First-principles data

adsorbed C atom on the Mo(111) surface, 1.9 C atoms per nm², energetically preferred site
functional: BEEF-vdW on rescaled rev-vdW-DF2 geometries
remark: the same calculation in rev-vdW-DF2 missed its lab check on pure metals
adsorption energy (C taken from gaseous CH4 minus 2 H2, negative if exothermic): 1.27 eV

the intermediate in the aqueous cleavage of the Si-N bond of Si(OH)F2-NHSiH3 (a cluster model of silicon nitride) by HF with HCl, 3 further explicit waters, etchant at 1 mol/L, its parts already together, associative path; at this point: adduct
functional: B3LYP-D4/C-PCM
Si-N distance (bond to the leaving group): 1.942 Å

bare Al(111), band of the symmetric N-C stretch of CH3 bonded to N (mixed with the rock of CH3 bonded to N; one mode per cell) at the reacting site after the step SiMe3(NMe2) → SiMe3* + NMe2*, 1.1 nm² cell
functional: rev-vdW-DF2
remark: the product may have lower forms
mean length of the stretching bonds: 1.452 Å

zircon-type ZrSiO4, phosphorus–vacancy defect pair (P_Si–v_Zr), charge 0, spin 1/2, about C1 symmetry, nucleus: Zr with 8 O at 1.97 to 2.38 Å, 2.38 Å from the atom with the most spin
functional: DD-PBE0 on HSE06 geometries
remark: this charge is never the stable one
quadrupole coupling eQVzz/h of ⁹¹Zr: -49.4 MHz
net spin on the atom (in its Voronoi cell): -0.009 electrons

monoclinic HfO2, tin–nitrogen defect pair (Sn_Hf–N_i), charge +2, spin 1/2, about C1 symmetry, nucleus: O with 1 N at 1.34 Å and 2 Hf at 2.19 to 2.26 Å, 1.34 Å from the atom with the most spin
functional: DFT-HSE06
principal ¹⁷O hyperfine value (smallest in size): 9.10 MHz
principal ¹⁷O hyperfine value (middle in size): 11.4 MHz
principal ¹⁷O hyperfine value (largest in size): -75.2 MHz
core-polarization part of the isotropic ¹⁷O hyperfine coupling: 21.4 MHz

one argon atom introduced into the amorphous MoN structure, no ZPVE, mean of per-cell values
functional: RPBE on rescaled r²SCAN geometries
remark: not checked against measurements; the glass itself settled at a site, which makes this unsure; a most stable site has a host atom moved to another place, and a lower one may have been missed; a site's energy may be too low, if the glass itself settled; a learned potential made the glass
solution energy at the most stable site (per atom, from Ar gas): 3.89 eV

dissociation of adsorbed RhF6 into adsorbed RhF5 and adsorbed F on Si-terminated MnP-type RhSi(011) (axes b < a < c) precovered with 12.6 Si atoms/nm², supercell area of 1.58 nm²
functional: RPBE//rev-vdW-DF2
remark: the surface itself rearranges; the layer rearranges into a higher form than its reference, and a lower one may exist; the search may have missed a lower arrangement of the layer; no saddle was found on the path; the clean surface's value is doubtful; further bonds break past the saddle
energy of the proposed path's top less that on the clean surface, both relative to the gas: -1.31 eV

aluminum nitride (AlN), zinc–zirconium defect pair (Zn_Al–Zr_Al), net charge +1, electron spin 1/2, roughly Cs local symmetry
functional: DFT-HSE06
net spin on all the Al atoms: 0.00 electrons
net spin on all the N atoms: 0.95 electrons
net spin on all the Zn atoms: 0.05 electrons
net spin on all the Zr atoms: 0.00 electrons

aqueous cleavage of the Si-Si bond of SiF3-SiH2CH3 (a cluster model of carbon-doped silicon) by F⁻, microsolvated by 3 extra waters, 1 mol/L etchant, associative route
functional: ωB97M-V/SMD//B3LYP-D4
remark: this method missed its lab check
Gibbs energy barrier at 25 °C (largest rise from the reactants or any minimum reached first): 99.8 kJ/mol
log10 of the Eyring rate per bond in s⁻¹ (25 °C, 1 mol/L of etchant): -4.7
log10 of the second-order Eyring rate constant per bond in L mol⁻¹ s⁻¹ (25 °C, dilute limit): -1.7

amorphous Ga-Zn oxide (Ga:Zn = 5:1), Ga atom (bonded to 4 O at 1.79 to 1.87 Å), defect-free, quenched sample 7
functional: HSE06 on r²SCAN geometries
remark: such values missed their lab check; a learned potential made the glass
quadrupole coupling C_Q of ⁷¹Ga: -17.4 MHz

sixfold-coordinated site on GaF3(01-12), reaction GaBr2* + F* → Ga vacancy + GaFBr2(g) at a top Ga atom (originally bonded to 6 F), 2.01 nm² supercell
functional: ωB97M-V//r²SCAN+rVV10
remark: not checked against measurements; a state may be metastable
desorption energy of the etch product: 3.64 eV

gaseous SnH2(thf), name: dihydrido(tetrahydrofuran)tin
functional: G0W0@ωB97X-D3(BJ)//ωB97X-D3(BJ)
remark: not checked against measurements
binding energy of occupied level 2 (counted from the highest, with levels of like energy grouped): 9.9 eV
binding energy of occupied level 3 (counted from the highest, with levels of like energy grouped): 11.3 eV
binding energy of occupied level 4 (counted from the highest, with levels of like energy grouped): 12.7 eV
binding energy of occupied level 5 (counted from the highest, with levels of like energy grouped): 12.8 eV
binding energy of occupied level 6 (counted from the highest, with levels of like energy grouped): 13.3 eV
binding energy of occupied level 7 (counted from the highest, with levels of like energy grouped): 14.8 eV

F interstitial in amorphous In2O3, site where it relaxes to a fluoride ion in the -1 charge state, d(F–In) = 2.17, 2.19, 2.59 Å, EF = EC, μ_F = ½E(F2)
functional: DD-PBE0
remark: a learned potential made the glass; not checked against measurements; one site in one model
formation energy (charge -1): -2.80 eV

substitutional C at the S site in a freestanding 2H-WS2 monolayer under a compressive biaxial strain of 2%
functional: DFT-HSE06
remark: a lower bound, as the guest's own compounds aren't counted; not checked against measurements
formation energy when neutral (W-rich, with C from graphite): 2.62 eV
formation energy when neutral (S-rich, with C from graphite): 3.97 eV

Si0.75Ge0.25(110)/SiO2 interface with Si0.75Ge0.25 pseudomorphically strained to Si, Si dangling bond (backed by three Si, a centre of the Pb family) near the interface, 0.7 Å into the Si0.75Ge0.25 from interface 2, total charge 0, reaction: Si• + H2O → Si-OH + H
functional: HISS
remark: one path at one site in one model; the bonds that change differ from those named; the released atom ends up bonded, not free; the products have a lower arrangement; not checked against measurements
reverse barrier: 0.67 eV

solid-to-gas transition of MoSF4, chain structure, space group Pca21, 24 formula units per primitive cell
functional: rev-vdW-DF2
remark: this method missed its lab check on differences between like compounds; the volume may be wrong, to judge by measurements; this functional's sublimation energies depend on the pseudopotentials
static sublimation energy (no vibrations): 64.5 kJ/mol
sublimation enthalpy at 298 K (estimated as the static energy minus 2RT): 59.6 kJ/mol

wurtzite GaN with Cr on 16.7% of the cation sites, stress-free, one quasi-random Ga40Cr8N48 cell, lowest unconstrained path found for polarization reversal in 48 formula units
functional: DFT (LDA)
remark: not checked against measurements
switching barrier: 117.0 meV per formula unit

amorphous In-Ga-Zn-O (In:Ga:Zn = 2:1:2), Ga atom (neighbours O at 1.83, 1.87 and 1.88 Å; H at 1.61 Å; nearest metal In at 3.01 Å; 1.61 Å from the defect) at an O vacancy holding one H (charge 0; as H on metal; the missing O was bonded to 2 Ga and 1 Zn; nearest metals Ga at 1.7 Å, Zn at 1.9 Å, Ga at 2.3 Å, Zn at 3.0 Å and In at 3.4 Å)
functional: HSE06 on r²SCAN geometries
remark: a learned potential made the glass; it may ionize in a larger cell; this form is never the stable one in HSE06
net s spin on the atom (in its PAW sphere): -0.001 electrons
net p spin on the atom (in its PAW sphere): 0.006 electrons
net d spin on the atom (in its PAW sphere): 0.007 electrons

am-Ta2O5 with a surface OH concentration of 4.7 per nm², Ti atom (in C4H13N2OTi; bonded to O and 2 N, and to 2 O of the surface) of the adsorbed product of the step O-Ti(NMe2)3* + H2O → O-Ti(NMe2)2(OH)* + HNMe2 (earlier: Ti(NMe2)4 binds at O-H and loses NMe2 as HNMe2), adsorption density 0.79 nm⁻²
functional: PBEsol ΔSCF on r²SCAN+rVV10 geometries
remark: its lab check passed, but had no case like this; one small patch, and a learned potential made the glass; the surface is metastable, as it has a lower form; its calibration, in a metal, may not carry over; the product may have lower forms; less sure for a transition metal in a compound
core-level Ti 2p3/2 binding energy (from the vacuum level of the adsorbate-free surface, calibrated to one measured line): 461.26 eV

zirconium segregated at the Cu(001)∥TiN(001) coincidence interface, 0.83 nm² of interface per solute atom, surface cell ratio 13:9, relative rotation 33.7°, residual TiN strain 1.5% / 1.5%
functional: DFT-PBEsol
remark: the same calculation in r2SCAN missed its lab check; an idealized interface, with no sites tried inside the TiN
Rice-Wang change in the work of separation per solute atom (negative if embrittling) (solute on the Cu fracture surface): 0.95 eV

reaction Ir(C2H4)2(Cp)* → Ir(cyclo[CCHCHCHCH])(C2H4)2* + H* on Ir(211) precovered with 7.7 O per nm², supercell area of 1.82 nm²
functional: harmonic transition-state theory on optB88-vdW//rev-vdW-DF2
remark: the same calculation in rev-vdW-DF2 missed its lab check on clean surfaces' barriers; any barrier to entering the layer is left out; may be too fast, as any rise to the separated fragments isn't counted
log10 of the reaction probability per collision from the gas (300 °C, if the layer doesn't block it): 0.0

amorphous InGaZnO4 with 6.9 OH per nm², band of the Ga-O stretch of O bonded to Ga and Si (one mode per cell) at the reacting site before the step O-H* + O-SiH2(NEt2)* → (O)2SiH2* + HNEt2 (earlier: SiH2(NEt2)2 binds at O-H and loses NEt2 as HNEt2), 1.2 nm² cell
functional: r²SCAN+rVV10
remark: such values missed their lab check in r2SCAN+rVV10; one small patch, and a learned potential made the glass
harmonic wavenumber: 591 cm-1

reaction Al(C2H5)2(EtCp)* → Al(C2H5)2* + (EtCp)* on Al-terminated NiAl(100)
functional: rev-vdW-DF2
remark: this method missed its lab check
energy of the transition state relative to the gas-phase reactant: -2.28 eV

Al7BN8 in Cm, Re on B's site, an ordered alloy
functional: DD-RSH-CAM
remark: a charge may not be stable; the carriers may be the host's own
lowest stable charge: -4 e